Simulation summary

baddeleyite-type hafnium(IV) oxide, F_{O}–N_{i} complex, charge +1, spin 1/2, on the O site with 3 Hf at a mean 2.08 Å, about C1 symmetry, nucleus: Hf with 7 O at 2.07 to 2.29 Å and 1 N at 2.27 Å, 2.27 Å from the atom with the most spin; hybrid DFT (HSE06) (remark: this charge is never the stable one; the isotropic part lacks core polarization); principal ¹⁷⁷Hf hyperfine value (smallest in size) -11.6 MHz; principal ¹⁷⁷Hf hyperfine value (middle in size) -11.9 MHz; principal ¹⁷⁷Hf hyperfine value (largest in size) -12.6 MHz